Ba2Pt3Cu (R-3m, No. 166) | r²SCAN | unit-cell edge length a 5.722 Å | unit cell dimension c 13.29 Å | volumetric mass density 12.21 g cm⁻³ | mean nearest-neighbour (NN) spacing 2.914 Å | mean interatomic distance between barium and its 16 nearest neighbouring atoms 3.334 Å
IrBiP (P21/c) | r²SCAN | unit-cell edge length a 6.418 Å | cell length b 6.315 Å | unit cell dimension c 6.389 Å | volumetric mass density 12.00 g cm⁻³ | mean nearest-neighbour (NN) spacing 2.453 Å | lattice parameter β (conventional cell) 112.5 degrees
YTi2Al4 (I4/mmm) | r²SCAN | unit-cell edge length a 6.868 Å | unit cell dimension c 5.434 Å
Ag3O4, thin film exposing the (010) face, ca. 9 Å thick | PBEsol | unit-cell edge length a 3.611 Å | cell length b 5.620 Å | mean nearest-neighbour (NN) spacing 2.000 Å | distance between the outermost atomic planes 7.829 Å
Ca3Pt4Ga4 (I-42m, No. 121) | r²SCAN | unit-cell edge length a 7.699 Å | unit cell dimension c 7.699 Å
Ag (Fm-3m, No. 225), Pt at a substitutional site (Pt_Ag), with 3.7% platinum | r²SCAN | unit-cell edge length a 4.099 Å | average distance from the impurity site to the 12 nearest atoms 2.886 Å | volume change per atom -0.436 %
NiCr2S4 (Fd-3m, No. 227) | PBEsol (remark: doubtful) | unit-cell edge length a 9.542 Å
NaAgTl2F6 (R3, No. 146) | HSE06 | unit-cell edge length a 6.226 Å | unit cell dimension c 15.87 Å
Te-I | PBEsol | unit-cell edge length a 4.297 Å | unit cell dimension c 5.950 Å | volumetric mass density 6.681 g cm⁻³ | mean nearest-neighbour (NN) spacing 2.904 Å | shortest interatomic distance 2.904 Å; vs expt.: a = 4.45, c = 5.91 Å (hexagonal (trigonal symmetry)), density = 6.24 g/cm³ (hexagonal-rhombohedral, metallic)
Fe2CoPt3 (P2/m, No. 10) | r²SCAN | unit-cell edge length a 4.617 Å | cell length b 2.711 Å | unit cell dimension c 6.596 Å | volumetric mass density 15.21 g cm⁻³ | mean nearest-neighbour (NN) spacing 2.659 Å | lattice parameter β (conventional cell) 92.03 degrees
Pd3Ni3GeSi5 (P4mm, No. 99), Fe at the Ni position (Fe_Ni) (site 2 of 3), substitution level 1/12 | r²SCAN | unit-cell edge length a 3.263 Å | unit cell dimension c 14.70 Å | average distance from the impurity site to the 10 nearest atoms 2.512 Å | volume change per atom -0.257 %
AgCd2GaS4 (Pmn21), C substituting for S (site 1 of 3), 1 in 16 | r²SCAN | unit-cell edge length a 8.071 Å | cell length b 6.935 Å | unit cell dimension c 6.547 Å | average distance from the impurity site to the 4 nearest atoms 2.190 Å | volume change per atom -2.418 %